Computed values

isolated Ru adatom on Mo(110) whose top layer contains Ir at a fraction of 1/4 | RPBE (remark: not checked against measurements; the added element's arrangement is assumed) | activation energy for adatom hopping along the easiest direction: 0.812 eV
beta-Ga$_{2}$O$_{3}$ (010) (clean surface), surface O atom (bonded to 3 Ga; level with the surface's top heavy atom; one of 4 alike) | HSE06 ΔSCF on r2SCAN+rVV10 geometries (remark: its lab check passed, but had no case like this; the surface is metastable, as it has a lower form) | O 1s XPS binding energy on the vacuum scale with single-line experimental calibration: 536.64 eV | O 1s relative binding energy (substrate line set to zero): 0.35 eV